First-principles data

r2SCAN+rVV10 shifted to the HSE06 gap gives TlBiCuCl6 (C2, #5) a calculated energy difference ΔE (absorption onset minus band gap) of 0.04 eV, an optical absorption edge at 10 μm⁻¹ (direct transitions only) of 2.24 eV, a direct-transition absorption coefficient α(589 nm) of 0.00 per μm and a theoretical maximum power conversion efficiency of a 0.5 μm thick solar cell from direct absorption of 17.3 %.

r2SCAN+rVV10 shifted to the HSE06 gap predicts that Rb2NbI4Cl2 (C2/m, #12) has a calculated energy difference ΔE (absorption onset minus band gap) of 0.07 eV, an optical absorption edge at 10 μm⁻¹ (direct transitions only) of 2.80 eV, a direct-transition absorption coefficient α(589 nm) of 0.44 per μm and a theoretical maximum power conversion efficiency of a 0.5 μm thick solar cell from direct absorption of 17.7 %.